Calculated properties

HSE06 ΔSCF on r2SCAN+rVV10 geometries run on amorphous SiO2 with 4.1 Si-CH3 groups/nm², C atom (in a molecule with no bond to the surface; bonded to 3 H and N; one of 4 alike) of intact adsorbed Zr(NEtMe)4, adsorbed at an areal density of 0.69/nm² (remark: not checked against measurements; one small patch, and a learned potential made the glass) finished: C 1s CLS vs. C bonded to 3 H and N in gaseous tetrakis(ethylmethylamido)zirconium(IV) = -0.83 eV
RPBE ΔSCF on r2SCAN+rVV10 geometries run on clean Mo(110) surface, C atom (in C3H9Si; bonded to 3 H and Si, and to Mo of the surface; one of 2 alike) of the adsorbed product of the step SiMe3(NMe2) → SiMe3* + NMe2*, adsorbed at an areal density of 0.89/nm² (remark: not checked against measurements; the product may have lower forms) finished: shift in carbon 1s binding energy, after adding the work function of the surface without adsorbate, from that of C bonded to 3 H and one Si in N,N-dimethyltrimethylsilylamine vapour = -1.20 eV
r2SCAN ΔSCF on r2SCAN+rVV10 geometries run on hydroxylated monoclinic HfO2(-111) surface (2.3 terminal OH/nm², 2.3 bridging OH/nm²), C atom (bonded to H and 2 C; one of 5 alike) of intact adsorbed PhSH, adsorbed at an areal density of 0.76/nm² (remark: not checked against measurements) finished: core-level C 1s binding-energy shift (relative to C bonded to H and 2 C in gaseous PhSH, 1.39 and 1.39 Å from its heavy neighbours) = -0.62 eV, initial-state part of the C 1s shift (relative to C bonded to H and 2 C in gaseous PhSH, 1.39 and 1.39 Å from its heavy neighbours) = 0.40 eV, final-state (screening) part of the C 1s shift (relative to C bonded to H and 2 C in gaseous PhSH, 1.39 and 1.39 Å from its heavy neighbours) = -1.02 eV
PBEsol ΔSCF on r2SCAN+rVV10 geometries run on clean Ru(0001) surface, C atom (in C6H14NSi; bonded to 3 H and C; one of 4 alike) of reacted SiH3(NiPr2) (split into C6H14NSi (on Ru) and 3 × H (on Ru)), adsorbed at an areal density of 0.99/nm² (remark: not checked against measurements; other products may be lower; the hole is probably overscreened in this small cell; a charge-transfer final state, so the main line may lie higher) finished: ΔBE(C 1s) vs. C bonded to 3 H and C in SiH3(NiPr2)(g) after adding Φ of the adsorbate-free surface = -0.54 eV
r2SCAN ΔSCF run on α-Al2O3 (space group R-3c), C on O's site next to N on O's site, charge +3, atom: C with 1 N at 1.29 Å, 1 O at 1.47 Å and 2 Al at 2.18 to 2.22 Å, part of the defect (remark: such values missed their lab check; less sure, as charge may have moved towards the hole) finished: C 1s BE shift referenced to the carbon-on-aluminum defect with charge +1 = -2.94 eV, final-state component of the C 1s CLS (vs. C_Al with q = +1) = -0.69 eV
PBEsol ΔSCF on r2SCAN+rVV10 geometries run on clean Si(100)-p(2×2) surface with asymmetric dimers, C atom (bonded to 3 H and N; one of 8 alike) of intact adsorbed Sn(NMe2)4, adsorbed at an areal density of 0.85/nm² (remark: not checked against measurements; at best metastable, as a reacted form is lower) finished: C 1s core-level shift relative to C bonded to 3 H and N in gas-phase Sn(NMe2)4 = -0.80 eV